When KLi₂PSe₄ [I-42m] is calculated with r²SCAN+rVV10, the formation energy is -0.97 eV/atom.